| Formula | Space group | experiment | Theory | Theoretical VBM–CBM gap [eV] |
|---|---|---|---|---|
| zinc-blende BP | F-43m | band gap = 2.0 eV (zinc blende) | BLYP | 1.61 |
| defect chalcopyrite HgAl2S4 | - | - | HSE06@PBE | 3.29 |